Calculated properties

With LDA, we obtain for Ti2Ge (I4/mcm) a mean atomic volume of 15.3 Å³ per atom.

With vdW-DF-cx, we obtain for CuBiOTe (P4/nmm, tetragonal) ([100] axis strained uniaxially by -0.75%) a density of states within about 0.2 eV of the Fermi energy of 0.110 states/eV per atom.